Calculations on Al4PN3 [P-43m] (keeping the Ga4PN3 lattice) with PET-MAD-S 1.6 (machine-learned potential) yield a lowest zone-center optical phonon frequency (negative if imaginary) of 266.6 cm-1.
With GGA-PBEsol, we obtain for KAl2Ga [F-43m] a lowest zone-center optical phonon frequency (negative if imaginary) of 106.7 cm-1.
Calculations on ordered Ga0.5Al0.5As0.25Sb0.75 [Pm] with MACE-MPA-0 (machine-learned potential) yield a lowest zone-center optical phonon frequency (negative if imaginary) of 49.81 cm-1.
With SevenNet-0 (machine-learned potential), we obtain for Ag5In3O4 [C2/m] a lowest zone-center optical phonon frequency (negative if imaginary) of -88.19 cm-1.
Calculations on ZrN [P63/mmc] ((0001) in-plane biaxial strain of +3%, no out-of-plane cell relaxation) with GGA-PBEsol yield a lowest zone-center optical phonon frequency (negative if imaginary) of 158.3 cm-1.
Calculations on diamond (C) ((001) in-plane biaxial strain of +3%, no out-of-plane cell relaxation) with CHGNet 0.3.0+D3(BJ) (machine-learned potential) yield a lowest zone-center optical phonon frequency (negative if imaginary) of 989.7 cm-1.
With GGA-PBE, we obtain for LaNbO4 [I41/a] (at 9 GPa) a lowest zone-center optical phonon frequency (negative if imaginary) of 78.75 cm-1.
Calculations on MgLu2Ga [Fm-3m] with MACE-MPA-0 (machine-learned potential) yield a lowest zone-center optical phonon frequency (negative if imaginary) of 75.67 cm-1.
With Stillinger-Weber (force field), we obtain for ZnHg6SeTe6 [R3m] a lowest zone-center optical phonon frequency (negative if imaginary) of 16.84 cm-1.
With PET-OMat-S (machine-learned potential), we obtain for WCu2Li2S4 [I-42m] a lowest zone-center optical phonon frequency (negative if imaginary) of 67.43 cm-1.
Calculations on NbZrCN [P4/mmm] (-1.5% [001] uniaxial strain, lateral dimensions fixed) with vdW-DF-cx yield a lowest zone-center optical phonon frequency (negative if imaginary) of 209.3 cm-1.
With CHGNet 0.3.0 (machine-learned potential), we obtain for L10 NiFe [P4/mmm] (+0.5% biaxial strain in the (001) plane) a lowest zone-center optical phonon frequency (negative if imaginary) of 120.6 cm-1.
With GFN1-xTB (tight binding), we obtain for ordered NbS0.5Se1.5 [P3m1] a lowest zone-center optical phonon frequency (negative if imaginary) of -38.25 cm-1.
With PET-OMat-S (machine-learned potential), we obtain for CdCuS2 [R3m] a lowest zone-center optical phonon frequency (negative if imaginary) of 51.79 cm-1.
Calculations on ordered BaZr0.5Ti0.5O3 [P4mm] (ε_[100] = +1%, uniaxial) with rigid-ion Morse (force field) yield a lowest zone-center optical phonon frequency (negative if imaginary) of 104.5 cm-1.
With SevenNet-l3i5 (machine-learned potential), we obtain for ordered GaSe0.25S0.75 [Pm] a lowest zone-center optical phonon frequency (negative if imaginary) of 49.69 cm-1.